Crystal & Symmetry & Case & Theory & Remark & Formation energy [eV] \\
\hline
Sn3Ge4Se2Te5 & No. 8 & neutral Sn-on-Se antisite (next to 3 Ge and 3 Sn), 42-site supercell, all Δμ = 0 relative to the elemental phases & r2SCAN+rVV10+SOC & doubtful: it includes the strain energy of another functional's geometry & 1.46 \\
MgZn5S5Se & No. 8 & neutral S self-interstitial, 36-site supercell, all Δμ = 0 relative to the elemental phases & LDA & doubtful: it includes the strain energy of another functional's geometry & 1.07 \\
FrHO & Cmc21 & neutral O interstitial, 36-atom cell, from the pure elements & MS1 & doubtful: it includes the strain energy of another functional's geometry & 2.10 \\
Rh8Pd & No. 139 & neutral vacant Rh site (next to 1 Pd and 11 Rh), Rh-rich case, periodic cell with 27 atoms & r2SCAN+D3(BJ) & - & 2.02 \\
Mg2Cu3Zn & No. 194 & neutral Zn-on-Cu antisite, 36-site supercell, all Δμ = 0 relative to the elemental phases & r2SCAN & - & -0.20 \\
BaCu2P2 & No. 129 & neutral vacant Ba site, 30-site supercell, all Δμ = 0 relative to the elemental phases & r2SCAN & - & 4.12 \\
LaPtAlO6 & No. 149 & neutral vacant O site, 27-site supercell, all Δμ = 0 relative to the elemental phases & r2SCAN & - & 1.15 \\
MgZn3Sn2O8 & Imm2 & neutral Zn vacancy (6-fold site), 28-atom cell, from the pure elements & MACE-MPA-0 (machine-learned potential) & - & 4.87 \\
ordered Sn0.125Ge0.875Se0.375Te0.625 & No. 6 & neutral Ge-on-Se antisite (site 1 of 3), 32-site supercell, all Δμ = 0 relative to the elemental phases & vdW-DF-cx & doubtful: it includes the strain energy of another functional's geometry & 1.63 \\
MgPd4Sb & C2/m & neutral Mg vacancy, 36-atom cell, from the pure elements & PET-OMat-S (machine-learned potential) & - & 2.07 \\
Hf7ZrN6 & Pm & neutral O interstitial, 28-atom cell, from the pure elements & HSE06 & doubtful: it includes the strain energy of another functional's geometry & -4.75 \\
Sr2In2Al & C2/m & neutral Sr interstitial, 30-atom cell, from the pure elements & PET-MAD-S 1.6 (machine-learned potential) & - & 1.30 \\
SrZrTeO6 & No. 149 & neutral interstitial Li, 27-site supercell, all Δμ = 0 relative to the elemental phases & r2SCAN & - & -1.23 \\
MgMoFe4 & No. 216 & neutral interstitial H, 24-site supercell, all Δμ = 0 relative to the elemental phases & PBEsol & doubtful & 0.26 \\
Ag8Ga & No. 139 & neutral interstitial H, Ga-rich case, periodic cell with 27 atoms & LDA & doubtful: it includes the strain energy of another functional's geometry & 0.21 \\
ordered GaP0.25As0.375Sb0.375 & No. 6 & neutral As-on-Ga antisite (site 6 of 8), 32-site supercell, all Δμ = 0 relative to the elemental phases & SOGGA11 & doubtful: it includes the strain energy of another functional's geometry & 1.67 \\
TiSiO4 & No. 216 & neutral Si-on-Ti antisite, 24-site supercell, all Δμ = 0 relative to the elemental phases & PBEsol & - & 1.07 \\
Y6RuSb2 & No. 189 & neutral vacant Y site (12-fold site), 27-site supercell, all Δμ = 0 relative to the elemental phases & HSE06 & doubtful: it includes the strain energy of another functional's geometry & 2.01 \\
K3Au3As2 & No. 166 & neutral Au-on-As antisite, 32-site supercell, all Δμ = 0 relative to the elemental phases & r2SCAN & - & 1.74 \\
TiCu4ZnAl2 & P4/mmm & neutral Al vacancy (next to 8 Cu and 4 Ti), 32-atom cell, from the pure elements & r2SCAN & - & 2.73 \\
CaZrF6 & No. 67 & neutral Ca-on-Zr antisite, 32-site supercell, all Δμ = 0 relative to the elemental phases & BEEF-vdW & doubtful: it includes the strain energy of another functional's geometry & 8.55 \\
NaLi2BiBr6 & R3 & neutral Bi interstitial, 40-atom cell, from the pure elements & MACE-MPA-0 (machine-learned potential) & - & 1.11 \\
MgCu6Si2 & No. 123 & neutral Mg self-interstitial, 36-site supercell, all Δμ = 0 relative to the elemental phases & HSE06 & doubtful: it includes the strain energy of another functional's geometry & 0.76 \\
BaLaAuTe3 & No. 11 & neutral Ba-on-La antisite, 24-site supercell, all Δμ = 0 relative to the elemental phases & PBEsol & doubtful & 0.94 \\